Calculations on an O atom (bonded to 1 In, 1 Ga and 1 Zn; 3.76 Å from the defect) at an O vacancy (charge +2; the missing O was bonded to 1 Ga and 2 Zn; nearest metals Zn at 1.9 Å, Zn at 2.0 Å, Ga at 2.2 Å, Zn at 3.3 Å and Ga at 3.5 Å) in a-InGaZnO<sub>4</sub> at a low density of 5.24 g/cm³ with LAK on r2SCAN geometries (remark: such values missed their lab check; a learned potential made the glass) yield a nuclear quadrupole coupling constant C_Q of ¹⁷O of 2.75 MHz.
Calculations on the breaking of the silicon-silicon bond in Si(SiH<sub>3</sub>)F<sub>2</sub>-SiH<sub>3</sub> (a molecular model of silicon) by the H<sub>2</sub>F<sub>3</sub>⁻ ion in water (3 further explicit waters, etchant at 1 mol/L, associative path) with PBE0-D3(BJ)/SMD//B3LYP-D4 (remark: this method missed its lab check; the change with temperature is unreliable; rough, as its top isn't a saddle) yield a lg(k/s⁻¹) per bond from Eyring theory at 80 °C and c(etchant) = 1 mol/L of 0.8.
Calculations on an O atom (bonded to 4 In at 2.10 to 2.55 Å) in non-crystalline In–Ga–Zn oxide with [In]:[Ga]:[Zn] = 3:1:2 (defect-free, quenched sample 4) with LAK on r2SCAN geometries (remark: such values missed their lab check; a learned potential made the glass) yield a nuclear quadrupole coupling constant C_Q of ¹⁷O of 2.77 MHz.
With rev-vdW-DF2, we obtain for AlEt3 adsorbed on bare Cu(111) (coverage 1.14 per nm², intact) a shortest Al(adsorbate)-Cu(surface) bond length of 2.56 Å.